Calculated properties

Formula; Space group; Case; Method; Result
SnIrO4; I41md; -; MACE-MPA-0 (machine-learned potential); "modulus of rigidity (Hill average) 73.94 GPa; VRH Young's modulus 196.5 GPa; elastic stiffness constant C11 339.8 GPa; elastic stiffness constant C12 54.18 GPa; elastic stiffness constant C13 151.9 GPa; elastic stiffness constant C33 351.8 GPa"
triclinic Zn2InAl3O8; #1; neutral O vacancy defect (site 5 of 8), 28-atom simulation cell, with respect to the elemental phases; GGA-PBEsol; defect formation energy 4.31 eV
trigonal ordered Sn0.5Ge0.5; #156; -; r²SCAN; density of states within about 0.4 eV of the Fermi energy 0.117 states/eV per atom
orthorhombic WPtPd; #44; (100) face, 6.9 Å thick layer; GGA-PBE; theoretical band gap 0.00 eV